We ran SevenNet-l3i5 (machine-learned potential) on ordered Mg0.25Cd0.75S0.5Se0.5 [R3m, #160] and found that its incompressibility is 48 GPa.
We ran SevenNet-l3i5 (machine-learned potential) on Pt2Ni3Co5 [Amm2, #38] and found that its incompressibility is 212 GPa.
We ran DFT-r2SCAN on Ag2Pd5Se [I4mm, #107] and found that its incompressibility is 125 GPa.
We ran DFT-r2SCAN on GaCu6 [R-3m, #166] and found that its incompressibility is 154 GPa.